Relaxed structures from a DFT study of the aqueous cleavage of the Si-Si bond of Si(SiH3)2(OH)-SiH3 (a cluster model of silicon) by water (helped by NH3); 3 further explicit waters

They can include metastable forms and fragments. Learned potentials proposed many of the starting structures.

The reactants' complex (21 H, 1 N, 5 O and 4 Si atoms, singlet), relaxed in B3LYP-D4 in a continuum of water:
31
pbc="F F F"
O 0.003 -0.099 0.04
Si -1.201 -1.029 0.613
Si -3.246 0.14 0.79
Si -0.739 -1.875 2.768
Si -1.629 -2.901 -0.76
O 2.29 0.21 1.326
N -0.226 2.507 -0.465
O 3.375 0.781 -1.172
O 2.363 3.307 -1.308
O 1.172 -0.495 -2.296
H 1.295 -1.447 -2.42
H -3.131 1.317 1.699
H -3.703 0.654 -0.533
H -4.32 -0.741 1.327
H -0.559 -0.781 3.765
H 0.507 -2.693 2.784
H -1.852 -2.742 3.248
H -2.716 -3.744 -0.186
H -0.422 -3.763 -0.908
H -2.052 -2.498 -2.132
H 1.403 0.049 0.881
H 2.563 -0.656 1.665
H -0.937 2.666 -1.185
H 0.698 2.86 -0.805
H -0.158 1.455 -0.247
H -0.497 3.022 0.379
H 2.685 0.294 -1.682
H 2.418 3.615 -2.225
H 2.793 2.411 -1.308
H 3.132 0.579 -0.236
H 0.691 -0.402 -1.419

The products' complex (21 H, 1 N, 5 O and 4 Si atoms, singlet), relaxed in B3LYP-D4 in a continuum of water:
31
pbc="F F F"
O 0.351 -0.624 0.454
Si 0.625 -0.136 -1.062
Si 2.521 1.267 -1.198
Si 0.909 -2.049 -2.43
Si -1.741 2.85 0.737
O -0.612 0.78 -1.701
N 0.987 0.667 2.618
O 1.369 -2.947 1.348
O -3.052 -0.427 -1.39
O -2.098 -1.553 0.905
H -2.186 1.495 1.135
H 3.755 0.515 -0.836
H 2.726 1.815 -2.569
H 2.422 2.426 -0.264
H -0.272 -2.957 -2.343
H 2.102 -2.847 -2.025
H 1.089 -1.702 -3.87
H -0.261 2.907 0.704
H -2.234 3.83 1.741
H -2.298 3.205 -0.589
H -1.157 -1.232 0.764
H -1.522 0.391 -1.647
H 1.406 1.578 2.402
H 0.157 0.818 3.201
H 0.713 0.143 1.689
H 1.02 -2.085 0.99
H 1.665 0.111 3.15
H -3.749 0.208 -1.166
H -2.823 -0.872 -0.533
H 2.232 -3.056 0.922
H -2.044 -2.519 0.865

An intermediate (21 H, 1 N, 5 O and 4 Si atoms, singlet), relaxed in B3LYP-D4 in a continuum of water:
31
pbc="F F F"
O -1.235 0.713 -0.212
Si -1.098 -0.298 1.1
Si -3.151 -1.437 1.232
Si -0.501 0.895 3.04
Si 0.908 3.1 0.132
O 0.144 -1.39 0.877
N 2.563 -0.212 -0.066
O -0.725 -0.565 -2.571
O -0.219 -2.94 -1.282
O 1.971 -0.107 -2.805
H -0.585 1.52 -0.182
H -3.436 -2.148 -0.045
H -4.262 -0.482 1.492
H -3.134 -2.441 2.33
H -1.324 2.123 3.186
H -0.738 0.04 4.237
H 0.937 1.275 3.034
H 1.349 4.04 -0.982
H 2.303 2.614 0.533
H 0.75 4.14 1.234
H 1.749 -0.695 0.372
H 0.022 -2.048 0.135
H 2.619 0.751 0.297
H 3.43 -0.713 0.148
H 2.41 -0.172 -1.105
H -1.373 -0.384 -3.268
H -1.003 -0.033 -1.783
H -0.484 -2.196 -1.875
H -1.002 -3.509 -1.222
H 2.125 0.778 -3.171
H 0.99 -0.22 -2.811
